Simulation summary

ordered Ge0.125Si0.875C in R3m, No. 160 | r²SCAN | mean electron effective mass: 0.50 m_e
Li2TaSbO6 in R-3, No. 148 | GGA-PBEsol | mean electron effective mass: 0.64 m_e
Ti2N2O in I4/mmm, No. 139 | r²SCAN (remark: doubtful) | mean electron effective mass: 0.31 m_e
4H-SiC in P63mc | GLLB-SC | mean electron effective mass: 0.36 m_e; vs measured: electron mass = 0.36 m_e (4H, conductivity)
ordered Sc0.125In0.5Al0.375N in Pm, No. 6 | mBJ | mean electron effective mass: 0.27 m_e
ordered Sn0.25Ge0.5Si0.25O2 in Cmm2, No. 35, (001) plane strained biaxially by +1% | vdW-DF-cx | mean electron effective mass: 0.22 m_e
Sc2TaVO8 in I-4, No. 82 | GGA-PBEsol | mean electron effective mass: 3.26 m_e
monoclinic HfO2, (001) plane strained biaxially by +4.5% | vdW-DF-cx | mean electron effective mass: 1.39 m_e
ordered HfSn0.5Si0.25Ge0.25O4 in Pmmm, No. 47, uniaxially strained by +0.5% along [010] | GGA-PBE | mean electron effective mass: 0.35 m_e
La2BiAlO6 in P-6m2 | r²SCAN (remark: doubtful) | mean electron effective mass: 2.89 m_e
ordered SrSn0.5Ge0.5F4 in P4mm, No. 99 | rVV10 | mean electron effective mass: 0.72 m_e
WSSe in Cm, +0.8% biaxial strain in the (100) plane | PBE+D3(BJ) (remark: doubtful) | mean electron effective mass: 0.50 m_e
GaAlO3 in R3c | GLLB-SC | mean electron effective mass: 0.37 m_e
TiSi3C4 in P3m1, No. 156, uniaxially strained by -1.5% along [11-20] | GFN1-xTB (tight binding) | mean electron effective mass: 1.43 m_e
ScGaO3 in R32, No. 155 | GGA-PBEsol | mean electron effective mass: 0.41 m_e
LaSi2NbO8 in I-4m2, No. 119, (100) plane strained biaxially by +2.4% | LDA (remark: doubtful: the k-points may have missed a band edge, or a crossing of bands) | mean electron effective mass: 2.61 m_e
SbBiO4 in Cmcm | GGA-PBEsol | mean electron effective mass: 0.63 m_e
Pb3SnTi2O9 in Pmm2, No. 25 | r²SCAN | mean electron effective mass: 0.64 m_e
ordered Hf0.25Ti0.75O2 in Cmmm, No. 65, (010) plane strained biaxially by +1.5% | WC (remark: doubtful) | mean electron effective mass: 1.04 m_e
MoSeS in P-3m1, No. 164, (0001) biaxial strain, ε_∥ = +1.6%, ε_⊥ = 0 | LDA (remark: doubtful: the gap is so narrow that the bands may be inverted) | mean electron effective mass: 0.57 m_e
Sr2MgGe2O7 in P-421m, -0.5% uniaxial strain along [001] | rSCAN | mean electron effective mass: 0.42 m_e
YIn2N3 in P-3m1, No. 164 | PW91 | mean electron effective mass: 0.12 m_e
CuBiSCl2 in Cmcm | PBEsol+D3(BJ) | mean electron effective mass: 0.39 m_e
SnSiO4 in P21 | LAK | mean electron effective mass: 0.54 m_e